[r²SCAN+rVV10] hydroxylated α-cristobalite SiO2(101) with 4.9 single silanols per nm², reaction O-Zr(NMe2)3* → O-ZrH(NMe2)2* + MeN=CH2 (β-hydride elimination; following O-H* + Zr(NMe2)4 → O-Zr(NMe2)3* + HNMe2; the grafted Zr is bonded to one O and one OH of the surface), A = 1.63 nm² per surface cell: Zr-H distance at the transition state (a bond that the reaction forms) = 2.01 Å, C-H distance at the transition state (a bond that the reaction breaks) = 2.10 Å, Zr-N distance at the transition state (a bond that the reaction breaks) = 2.40 Å, lower bound on the transition state's imaginary frequency = 92 cm-1